cesium calcium indium sulfide (CsCaInS3) [#63] by vdW-DF3-opt2 → magnetic moment per atom 0.00 μB per atom
rubidium mercury cadmium telluride (RbHgCd2Te3) [#136] by r²SCAN → magnetic moment per atom 0.00 μB per atom
ZnSe2O5 [#15] by r2SCAN+D4 → magnetic moment per atom 0.00 μB per atom
calcium oxide (CaO) [#194] by HSE → magnetic moment per atom 0.00 μB per atom
YRhPdSb [P4/nmm] by r²SCAN → magnetic moment per atom 0.13 μB per atom
PdSeS [#9] by r2SCAN+rVV10 → magnetic moment per atom 0.00 μB per atom
Bi2O2Te [#139] by r2SCAN+rVV10 → magnetic moment per atom 0.00 μB per atom
Zn7InCrSn3ON11 [#31] by MS2 → magnetic moment per atom 0.00 μB per atom